DFT results

formula & symmetry & case & theory & remark & result & measured \\
\hline
B2 YZn & - & - & DFT (r2SCAN) & without LO-TO splitting & highest Γ-point phonon frequency 149 cm⁻¹ & - \\
S2Sn & - & 2D sheet, ε_biax = +1.5% in plane & DFT (LDA) & - & average nearest-neighbour interatomic distance 2.563 Å; thickness between the outermost atoms 2.895 Å; distance from tin to the closest atom in its first coordination shell 2.563 Å; d_max from Sn to its first coordination shell 2.563 Å & - \\
CdO2Zn & P3m1, #156 & (0001) in-plane biaxial strain of +1.5% & DFT (LDA) & - & total energy per atom referenced to zero strain 2.606 meV atom⁻¹; average in-plane stress (tensile positive) 2.162 GPa & - \\
AlMo6Pt & Pm-3, #200 & - & DFT (r2SCAN) & doubtful: it includes the strain energy of another functional's geometry & ΔEf -0.19 eV per atom & - \\
Sb2S3 & C2/m & - & DFT (LDA) & - & ΔEf -0.29 eV per atom & Sb2S3 (phase not stated): formation enthalpy = -33.9 kcal/mol, or -0.294 eV/atom (lilac form; from rhombic S) \\
AlCu2InTe4 & I-4, #82 & - & DFT (r2SCAN) & - & ΔEf -0.40 eV per atom & - \\
Al2GaInN4 & I-4, #82 & +2.4% [100] uniaxial strain, lateral dimensions fixed & DFT (LDA) & - & total energy per atom referenced to zero strain 5.496 meV atom⁻¹; axial stress under uniaxial loading (tensile positive) 6.340 GPa & - \\
ZnCd2WN4 & Pc & - & DFT (r2SCAN) & - & mean atomic volume 14.3 Å³ per atom & - \\
TaSnC2 & P-4m2 & - & DFT-PBEsol & - & mean atomic volume 15.1 Å³ per atom & - \\
Mg2Ni & Fm-3m, #225 & - & MACE-MPA-0 (machine-learned potential) & - & ΔEf 0.04 eV per atom & Mg2Ni (hexagonal, P6222): formation enthalpy = -12.4 kcal/mol (298 K) \\
AsGa2P & Cm, #8 & - & DFT-PBEsol & - & calculated minimum direct band gap 1.032 eV & GaP0.5As0.5 (alloy, F-43m): smallest direct gap = 2.04 eV (polycrystal, 1e+17 carriers per cm³, 300 K, electroreflectance) \\
Sb3ScSeTe5 & - & 2D sheet & DFT-PBEsol & without LO-TO splitting & highest Γ-point phonon frequency 231 cm⁻¹ & - \\